First-principles data

Si3N4, N recoil, β-Si3N4 structure, on a threefold axis, bonded to 3 Si, 182-atom cell at 0 K, kicked along [-0.73 0.22 0.51 1], 40° from pointing at a bonded neighbour, on a line that passes 0.4 Å from the Si atom 4.3 Å ahead, one trajectory after a recoil of 15.7 eV | r2SCAN molecular dynamics | E_pot(t = 25.98 fs) − E_pot(perfect crystal): 11.67 eV | E_pot(t = 40.13 fs) − E_pot(perfect crystal): 12.92 eV | E_pot(t = 59.14 fs) − E_pot(perfect crystal): 12.90 eV | E_pot(t = 88.28 fs) − E_pot(perfect crystal): 11.74 eV | E_pot(t = 129.88 fs) − E_pot(perfect crystal): 10.61 eV | E_pot(t = 196.11 fs) − E_pot(perfect crystal): 10.01 eV
MgO [Fm-3m], O recoil, primary knock-on atom with 6 bonds to Mg, given 35.7 eV of kinetic energy along [0.59 -0.85 -1], 46° from head-on with a bonded neighbor, aimed 0.8 Å wide of the Mg atom 3.5 Å ahead, one 184-atom simulation at 0 K | RPBE on r2SCAN geometries (remark: not checked against measurements) | highest potential energy of any trajectory frame, referenced to the ideal crystal: 27.29 eV
AlN [P6_3mc], Al recoil, wurtzite structure, bonded to 4 N, 192-atom cell at 0 K, kicked along [0.78 0.11 -0.89 -1], 52° from pointing at a bonded neighbour, on a line that passes 1.0 Å from the Al atom 4.2 Å ahead, one trajectory after a recoil of 42.8 eV | RPBE on r2SCAN geometries (remark: not checked against measurements) | highest potential energy of any trajectory frame, referenced to the ideal crystal: 31.24 eV
Si [Fd-3m], Si recoil, primary knock-on atom with 4 bonds to Si, given 20.6 eV of kinetic energy along [-0.17 -0.23 1], 39° from head-on with a bonded neighbor, aimed 1.5 Å wide of the Si atom 1.8 Å ahead, one 144-atom simulation at 0 K | r2SCAN molecular dynamics | E_pot(t = 3.81 fs) − E_pot(perfect crystal): 1.45 eV | E_pot(t = 4.79 fs) − E_pot(perfect crystal): 2.25 eV | E_pot(t = 7.89 fs) − E_pot(perfect crystal): 5.16 eV | E_pot(t = 11.34 fs) − E_pot(perfect crystal): 6.79 eV | E_pot(t = 16.41 fs) − E_pot(perfect crystal): 6.27 eV | E_pot(t = 24.32 fs) − E_pot(perfect crystal): 7.14 eV